transition-state theory on rev-vdW-DF2//r²SCAN+rVV10 run on hydroxylated α-quartz SiO₂(0001) (9.7 geminal silanols/nm²), etch step (*O)SiF3 + H2S(g) → *OH + SiF3(SH)(g) (H2S breaking the last Si-O back bond; once the site has reacted with 1 HF), simulation box with 1.44 nm² in-plane area (remark: r2SCAN+rVV10 missed its lab check on barriers) finished: log10 of the rate of crossing the barrier in s⁻¹ (from the gas at 1 Torr, per free site, 25 °C) = -22.8, log10 of the rate of crossing the barrier in s⁻¹ (from the gas at 1 Torr, per free site, 250 °C) = -12.7, log10 of the rate of crossing the barrier in s⁻¹ (from the gas at 1 Torr, per free site, 600 °C) = -7.1, log10 of the rate constant of crossing the barrier in s⁻¹ (from the adsorbed state, 25 °C) = -18.8, log10 of the rate constant of crossing the barrier in s⁻¹ (from the adsorbed state, 250 °C) = -6.2, log10 of the rate constant of crossing the barrier in s⁻¹ (from the adsorbed state, 600 °C) = 0.6
transition-state theory on RPBE//r²SCAN+rVV10 run on clean Si₀.₅Ge₀.₅(001)-(2×1) with a_in-plane = a_Si (ε = −2.0%), reaction SiH4(g) → SiH3* + H* (dissociative adsorption) at the two atoms of one dimer (bare Ge and bare Ge), slab model with a 2.36 nm² lateral cell (remark: r2SCAN+rVV10 missed its lab check on barriers; one random arrangement of the alloy) finished: log10 of the rate of crossing the barrier in s⁻¹ (from the gas at 1 Torr, per free site, 400 °C) = -3.5, log10 of the rate of crossing the barrier in s⁻¹ (from the gas at 1 Torr, per free site, 600 °C) = -1.9, log10 of the rate of crossing the barrier in s⁻¹ (from the gas at 1 Torr, per free site, 800 °C) = -0.9, log10 of the rate of crossing the barrier in s⁻¹ (from the gas at 1 Torr, per free site, 1000 °C) = -0.1
transition-state theory on RPBE//r²SCAN+rVV10 run on clean Si(001)-2×1, reaction GeH4(g) → GeH3* + H* (dissociative adsorption) at neighbouring atoms of two dimers in one row (bare Si and bare Si), 2.36 nm² cell (remark: r2SCAN+rVV10 missed its lab check on barriers) finished: log10 of the rate of crossing the barrier in s⁻¹ (from the gas at 1 Torr, per free site, 400 °C) = 0.2, log10 of the rate of crossing the barrier in s⁻¹ (from the gas at 1 Torr, per free site, 600 °C) = 0.9, log10 of the rate of crossing the barrier in s⁻¹ (from the gas at 1 Torr, per free site, 800 °C) = 1.4, log10 of the rate of crossing the barrier in s⁻¹ (from the gas at 1 Torr, per free site, 1000 °C) = 1.7
transition-state theory on rev-vdW-DF2//r²SCAN+rVV10 run on fluorinated (010)-oriented beta-phase Ga₂O₃, fluorine areal density 11.6×10¹⁴ cm⁻², ligand transfer F* + HCOOH → HCOO* + HF, which hands HCOO to a top Ga atom (originally bonded to 3 F and 2 O), periodic surface cell, 1.37 nm² in area (remark: r2SCAN+rVV10 missed its lab check on barriers; a lower path may exist; the barrier may be largely the molecule's release from another site; the saddle may be that of another motion; the surface is metastable, as it has a lower form) finished: log10 of the rate of crossing the barrier in s⁻¹ (from the gas at 1 Torr, per free site, 350 °C) = 3.3, log10 of the rate constant of crossing the barrier in s⁻¹ (from the adsorbed state, 150 °C) = 1.1, log10 of the rate constant of crossing the barrier in s⁻¹ (from the adsorbed state, 250 °C) = 3.3, log10 of the rate constant of crossing the barrier in s⁻¹ (from the adsorbed state, 350 °C) = 4.8
transition-state theory on RPBE//r²SCAN+rVV10 run on bare germanium (001) wafer surface, 2×1 reconstructed, reaction GeCl4(g) → GeCl3* + Cl* (dissociative adsorption; the two halves go to facing atoms of two dimer rows) at whichever two nearby dimer atoms give the lowest path (bare Ge and bare Ge), slab model with a 2.56 nm² lateral cell (remark: r2SCAN+rVV10 missed its lab check on barriers; a barrierless path may exist) finished: log10 of the rate of crossing the barrier in s⁻¹ (from the gas at 1 Torr, per free site, 300 °C) = -3.3, log10 of the rate of crossing the barrier in s⁻¹ (from the gas at 1 Torr, per free site, 400 °C) = -2.6, log10 of the rate of crossing the barrier in s⁻¹ (from the gas at 1 Torr, per free site, 500 °C) = -2.0
transition-state theory on r²SCAN+rVV10 run on amorphous Al2O3 with 7.2 F per nm², ligand transfer F* + SiHCl(CH3)2 → Cl* + SiHF(CH3)2, which hands Cl to a top Al atom (originally bonded to 2 O and 2 F), 1.11 nm² cell (remark: this method missed its lab check on barriers; one patch of a glass that a learned potential made; the barrier may be largely the molecule's release from another site; the surface is metastable, as it has a lower form) finished: log10 of the rate of crossing the barrier in s⁻¹ (from the gas at 1 Torr, per free site, 150 °C) = -1.4, log10 of the rate of crossing the barrier in s⁻¹ (from the gas at 1 Torr, per free site, 250 °C) = -1.1, log10 of the rate of crossing the barrier in s⁻¹ (from the gas at 1 Torr, per free site, 350 °C) = -0.9, log10 of the rate constant of crossing the barrier in s⁻¹ (from the adsorbed state, 150 °C) = 1.5, log10 of the rate constant of crossing the barrier in s⁻¹ (from the adsorbed state, 250 °C) = 3.6, log10 of the rate constant of crossing the barrier in s⁻¹ (from the adsorbed state, 350 °C) = 5.0
transition-state theory on rev-vdW-DF2//r²SCAN+rVV10 run on clean GaAs(001)-β2(2×4), reaction H2S(g) → SH* + H* (dissociative adsorption; SH goes to the Ga atom and H to the As atom) at a threefold atom at the trench's edge and the dimer atom that it bears (bare Ga and bare As), 2.55 nm² cell (remark: r2SCAN+rVV10 missed its lab check on barriers) finished: log10 of the rate of crossing the barrier in s⁻¹ (from the gas at 1 Torr, per free site, 400 °C) = 1.8, log10 of the rate of crossing the barrier in s⁻¹ (from the gas at 1 Torr, per free site, 550 °C) = 1.9, log10 of the rate of crossing the barrier in s⁻¹ (from the gas at 1 Torr, per free site, 700 °C) = 2.1, log10 of the rate constant of crossing the barrier in s⁻¹ (from the adsorbed state, 400 °C) = 7.8, log10 of the rate constant of crossing the barrier in s⁻¹ (from the adsorbed state, 550 °C) = 8.7, log10 of the rate constant of crossing the barrier in s⁻¹ (from the adsorbed state, 700 °C) = 9.4
transition-state theory on r²SCAN+rVV10 run on TiO₂ (rutile, P4₂/mnm, clean (110) surface), etch step PF3(g) → F (on 1 Ti) + PF2 (on 1 O and 1 Ti) (PF3 breaking its P-F bond), periodic surface cell, 1.15 nm² in area (remark: not checked against measurements; sensitive to the slab's thickness) finished: log10 of the rate of crossing the barrier in s⁻¹ (from the gas at 1 Torr, per free site, 25 °C) = -3.9, log10 of the rate of crossing the barrier in s⁻¹ (from the gas at 1 Torr, per free site, 250 °C) = -1.7, log10 of the rate of crossing the barrier in s⁻¹ (from the gas at 1 Torr, per free site, 600 °C) = -0.4, log10 of the rate constant of crossing the barrier in s⁻¹ (from the adsorbed state, 25 °C) = -3.0, log10 of the rate constant of crossing the barrier in s⁻¹ (from the adsorbed state, 250 °C) = 3.6, log10 of the rate constant of crossing the barrier in s⁻¹ (from the adsorbed state, 600 °C) = 7.1
transition-state theory on RPBE//r²SCAN+rVV10 run on monolayer h-BN, reaction HfCl4 → HfCl3* + Cl* (dissociative adsorption), simulation box cross-sectional area: 1.35 nm2 (remark: r2SCAN+rVV10 missed its lab check on barriers; the saddle may be that of another motion) finished: log10 of the rate of crossing the barrier in s⁻¹ (from the gas at 1 Torr, per free site, 100 °C) = -48.2, log10 of the rate of crossing the barrier in s⁻¹ (from the gas at 1 Torr, per free site, 200 °C) = -38.0, log10 of the rate of crossing the barrier in s⁻¹ (from the gas at 1 Torr, per free site, 300 °C) = -31.3, log10 of the rate of crossing the barrier in s⁻¹ (from the gas at 1 Torr, per free site, 400 °C) = -26.6
transition-state theory on rev-vdW-DF2//r²SCAN+rVV10 run on H-covered 4H-SiC(0001) with bilayer steps, reaction SiHCl(g) + H* → SiH2Cl* (insertion in a surface bond) at a surface C atom at a step's edge, 2.62 nm² cell (remark: not checked against measurements) finished: log10 of the rate of crossing the barrier in s⁻¹ (from the gas at 1 Torr, per free site, 1100 °C) = -1.2, log10 of the rate of crossing the barrier in s⁻¹ (from the gas at 1 Torr, per free site, 1350 °C) = -0.5, log10 of the rate of crossing the barrier in s⁻¹ (from the gas at 1 Torr, per free site, 1600 °C) = -0.1, log10 of the rate constant of crossing the barrier in s⁻¹ (from the adsorbed state, 1100 °C) = 7.5, log10 of the rate constant of crossing the barrier in s⁻¹ (from the adsorbed state, 1350 °C) = 8.4, log10 of the rate constant of crossing the barrier in s⁻¹ (from the adsorbed state, 1600 °C) = 9.0
transition-state theory on RPBE//r²SCAN+rVV10 run on β-Si3N4(0001) with 6.0 OH and 6.0 NH per nm², etch step (*N)SiF3 + HF(g) → *NH + SiF4(g) (HF breaking the last Si-N back bond; once the site has reacted with 2 HF), 1.50 nm² cell (remark: r2SCAN+rVV10 missed its lab check on barriers; a higher saddle may lie on the way; the reference surface relaxed to a lower form; the surface is metastable, as it has a lower form) finished: log10 of the rate of crossing the barrier in s⁻¹ (from the gas at 1 Torr, per free site, 25 °C) = -12.8, log10 of the rate of crossing the barrier in s⁻¹ (from the gas at 1 Torr, per free site, 250 °C) = -6.5, log10 of the rate of crossing the barrier in s⁻¹ (from the gas at 1 Torr, per free site, 600 °C) = -3.2, log10 of the rate constant of crossing the barrier in s⁻¹ (from the adsorbed state, 25 °C) = -8.0, log10 of the rate constant of crossing the barrier in s⁻¹ (from the adsorbed state, 250 °C) = 0.5, log10 of the rate constant of crossing the barrier in s⁻¹ (from the adsorbed state, 600 °C) = 5.0
transition-state theory on RPBE//r²SCAN+rVV10 run on diamond (111) (H-terminated apart from the reacting site), reaction C2H2(g) → C2H2* (addition to dangling bonds; one C atom bonds to the bare site) at a bare C atom, neighbouring C site occupied by H, cell area 0.88 nm² (remark: r2SCAN+rVV10 missed its lab check on barriers) finished: log10 of the rate of crossing the barrier in s⁻¹ (from the gas at 1 Torr, per free site, 700 °C) = 0.0, log10 of the rate of crossing the barrier in s⁻¹ (from the gas at 1 Torr, per free site, 900 °C) = 0.7, log10 of the rate of crossing the barrier in s⁻¹ (from the gas at 1 Torr, per free site, 1100 °C) = 1.1